r2SCAN on HSE06 geometries predicts that an iron interstitial in germanium-I (at the measured lattice, charge +1, spin 3/2, about C3v symmetry, nucleus: Ge with 4 Ge at 2.44 to 2.45 Å, 4.73 Å from the atom with the most spin, mean of 3 alike) has a spin density integrated over the atom's Voronoi cell of 0.005 electrons.

rev-vdW-DF2 predicts that the band of the W-O stretch of O bonded to Mo and W (mixed with the Mo-O stretch of O bonded to Mo and W; one mode per cell) at the reacting site after the step MoOCl4 → MoOCl3* + Cl* on clean W(110) (1.1 nm² surface cell) (remark: such values missed their lab check in r2SCAN+rVV10; the product may have lower forms) has a band position (harmonic approximation) of 611 cm^-1.